{"compound": "Ho8NiCu8Pb7", "space_group": "Fmm2", "method": "r²SCAN", "volume [Å³ per atom]": 21.5}
{"compound": "Ca2Ga3Ge", "space_group": "Pmm2", "method": "r2SCAN+rVV10", "shear modulus [GPa]": 45, "Young's modulus [GPa]": 106}
{"compound": "Y4CO3", "space_group": "P2/c", "method": "r²SCAN", "elongation of the equilibrium shape": 1.12, "flatness of the equilibrium shape": 1, "mean surface energy of the equilibrium shape [J/m²]": 1.21, "formation energy of a 5 nm particle [eV per atom]": -2.421, "sphericity of the equilibrium shape": 0.92}
{"compound": "Li2CuIn2", "space_group": "R-3m", "method": "r²SCAN", "energy of formation [eV per atom]": -0.24}
{"compound": "wurtzite CdSe", "method": "derived from HSE06, and from the study of doping limits (r2SCAN+rVV10, against HSE06's band edges)", "span between the two doping limits [eV]": 2.66}
{"compound": "Zr5TiN6", "space_group": "C2/m", "system": "element: Zr", "method": "r2SCAN, with a core hole", "mean Zr 3d5/2 binding energy with a core hole [eV]": 179.76, "range of the Zr 3d5/2 binding energies over the sites [eV]": 0.01}
{"compound": "ScFe3Si2", "space_group": "Pmmn", "method": "r²SCAN", "volume [Å³ per atom]": 13.5}
{"compound": "NaCo2Al9", "space_group": "P6/mmm", "method": "r²SCAN", "spin polarisation of the current, negative for the minority spin [%]": 0.00, "lowest plasma frequency of any direction [eV]": 3.06, "highest plasma frequency of any direction [eV]": 4.58, "resistivity times mean free path [10⁻¹⁶ Ω m²]": 25.6, "resistivity times mean free path, along the best axis [10⁻¹⁶ Ω m²]": 16.4, "resistivity times mean free path, along the worst axis [10⁻¹⁶ Ω m²]": 35.8}